First-principles data

DFT (PBE) predicts that HfTi3Si2Ge2 [Pm] has a ΔHf of -0.66 eV/atom.

PET-OMat-S (machine-learned potential) gives Cr₃SiP [P4̄2₁m] a ΔHf of 0.09 eV/atom.

DFT (PBE) predicts that MoW3 [Ama2] has a ΔHf of 0.08 eV/atom.

TPSS predicts that Cd2SSe [P3m1] has a ΔHf of -0.60 eV/atom.

PET-OMat-S (machine-learned potential) predicts that MgZnHgTe₃ [Imm2] has a ΔHf of -0.49 eV/atom.

LAK predicts that WTiO₄ [P2₁/c] (remark: doubtful: it includes the strain energy of another functional's geometry) has a ΔHf of -2.65 eV/atom.

DFT (PBEsol) gives Ca₂La [Fd3̄m] a ΔHf of 0.29 eV/atom.

PW91 gives MnPdCoCu5 [Pmm2] a ΔHf of 0.04 eV/atom.